First-principles data

GGA-PBEsol predicts that Pb_As (site 3 of 3) in Ca2TiNi3As4 in #21 (1 in 12) (remark: doubtful: the average over energy may be far from the value at the Fermi level itself, and can even change the other way) has an electronic DOS in a window of about ±0.4 eV centered on the Fermi energy of 0.488 states/eV per atom.
GGA-PBEsol gives a neutral Zr-on-Co antisite in ZrCoCu4 in F-43m (24-atom cell) an electronic DOS in a window of about ±0.4 eV centered on the Fermi energy of 0.804 states/eV per atom, a spin polarization near the Fermi level of -15.57 % and a largest atomic spin magnetic moment of 0.453 μ_B.
r2SCAN+SOC gives NbIn in #139 an electronic DOS in a window of about ±0.4 eV centered on the Fermi energy of 0.594 states/eV per atom.
r²SCAN predicts that FeCuPt3Pd4 in #42 has an electronic DOS in a window of about ±0.4 eV centered on the Fermi energy of 0.798 states/eV per atom, a spin polarization near the Fermi level of -16.81 %, a largest atomic spin magnetic moment of 3.508 μ_B and a mixing energy relative to FePt4Pd4 and FeCu4Pd4 in the I4/mmm structure of -19.96 meV atom⁻¹.
GGA-PBEsol predicts that Au_Ru in YRuP in #189 (1 in 9) has an electronic DOS in a window of about ±0.4 eV centered on the Fermi energy of 0.418 states/eV per atom.
r2SCAN+rVV10 gives FeCoRu2Ga4 in I4mm (remark: doubtful) an electronic DOS in a window of about ±0.4 eV centered on the Fermi energy of 0.541 states/eV per atom, a spin polarization near the Fermi level of -14.48 % and a largest atomic spin magnetic moment of 2.585 μ_B.
GGA-PBEsol predicts that Pt_Au (next to 4 Al, 1 Au and 5 Mn) in Mn2Au3Al in #99 (1 in 12) has an electronic DOS in a window of about ±0.4 eV centered on the Fermi energy of 0.535 states/eV per atom, a spin polarization near the Fermi level of -40.18 %, a total magnetization of the cell of 32.06 μ_B and a largest atomic spin magnetic moment of 3.930 μ_B.
GGA-PBEsol predicts that Pt_Ni (site 2 of 3) in WNi7 in #187 (1 in 21) has an electronic DOS in a window of about ±0.4 eV centered on the Fermi energy of 1.305 states/eV per atom.
r²SCAN predicts that Sc4ZrPd5 in #123 has an electronic DOS in a window of about ±0.4 eV centered on the Fermi energy of 0.734 states/eV per atom.
rVV10 gives Hf2CoNi3Si4 in P-4m2 an electronic DOS in a window of about ±0.4 eV centered on the Fermi energy of 0.590 states/eV per atom, a spin polarization near the Fermi level of 1.59 % and a largest atomic spin magnetic moment of 0.535 μ_B.
HSE predicts that Si_Ti in Ti2AlC MAX phase (1 in 16) has an electronic DOS in a window of about ±0.4 eV centered on the Fermi energy of 0.276 states/eV per atom.
r²SCAN predicts that Fe substituting for W in hP12-WB2 in P63/mmc (1 in 16) has an electronic DOS in a window of about ±0.4 eV centered on the Fermi energy of 0.261 states/eV per atom, a spin polarization near the Fermi level of -4.04 %, a total magnetization of the cell of 2.43 μ_B and a largest atomic spin magnetic moment of 2.495 μ_B.
r2SCAN+rVV10 gives Au_Co in PtCoO2 delafossite (1 in 7) an electronic DOS in a window of about ±0.4 eV centered on the Fermi energy of 0.216 states/eV per atom, a spin polarization near the Fermi level of 19.32 %, a total magnetization of the cell of 2.018 μ_B and a largest atomic spin magnetic moment of 0.790 μ_B.
GGA-PBEsol gives TiNb2Ru4Al in #166 an electronic DOS in a window of about ±0.4 eV centered on the Fermi energy of 0.571 states/eV per atom.
r2SCAN+rVV10 gives Pd substituting for Cu in AgCu4Bi in F-43m (1 in 16) an electronic DOS in a window of about ±0.4 eV centered on the Fermi energy of 0.278 states/eV per atom.
GGA-PBEsol predicts that Al2Ga2Se3S2 in #8 has an electronic DOS in a window of about ±0.4 eV centered on the Fermi energy of 0.208 states/eV per atom and a mixing energy relative to Al4Se3S2 and Ga4Se3S2 in the C2/m structure of -32.89 meV atom⁻¹.
r2SCAN+rVV10 predicts that I_Te (site 1 of 2) in Sc4SiTe3 in #139 (1 in 15) has an electronic DOS in a window of about ±0.4 eV centered on the Fermi energy of 0.468 states/eV per atom.
TM gives Va_La^0 (site 2 of 5) in La14InSn in #123 (32-atom cell) an electronic DOS in a window of about ±0.4 eV centered on the Fermi energy of 1.447 states/eV per atom.
GGA-PBEsol predicts that Zr_Ag in silver in #225 (1 in 27) (remark: doubtful) has an electronic DOS in a window of about ±0.4 eV centered on the Fermi energy of 0.388 states/eV per atom.
r²SCAN predicts that In5GaN4Sb2 in #8 has an electronic DOS in a window of about ±0.4 eV centered on the Fermi energy of 0.126 states/eV per atom.
HSE predicts that ScTi2NbC4 in #74 has an electronic DOS in a window of about ±0.4 eV centered on the Fermi energy of 0.119 states/eV per atom.
sX-LDA gives As_Ge (site 1 of 3) in Ba2Mg3AlGe4 in #115 (25% As) an electronic DOS in a window of about ±0.4 eV centered on the Fermi energy of 0.206 states/eV per atom.
GGA-PBEsol gives MnPt3Sb8 in #148 (remark: not the ground state) an electronic DOS in a window of about ±0.4 eV centered on the Fermi energy of 0.380 states/eV per atom, a spin polarization near the Fermi level of -38.61 % and a largest atomic spin magnetic moment of 2.768 μ_B.
v2-sregTM gives Nb14VPt in #123 an electronic DOS in a window of about ±0.4 eV centered on the Fermi energy of 1.096 states/eV per atom.